First-principles data

Task: estimate the Boltzmann equation in PET-MAD, on a structure that the potential relaxed and DFT didn't result for Be3PoTe2 in Imm2 (temperature: 300).
Answer: relative coherence contribution to the lattice thermal conductivity at 300 K (BTE, machine-learned potential) 0.18 %, relative weight of the four-phonon channel in the scattering of phonons that carry heat, from MLIP-based Boltzmann transport at 300 K 10.4 %, phonon mean free path at 50% cumulative lattice thermal conductivity at 300 K (BTE, machine-learning potential) 188.4 nm, MLIP lattice thermal conductivity in the a direction at 300 K from the phonon BTE 40.90 W m⁻¹ K⁻¹, phononic thermal conductivity κph parallel to the crystallographic b axis at 300 K from the BTE with a machine learning potential (MLP) 30.93 W m⁻¹ K⁻¹ and lattice thermal conductivity κL in the c direction at 300 K from the phonon BTE with a machine learning interatomic potential 31.82 W m⁻¹ K⁻¹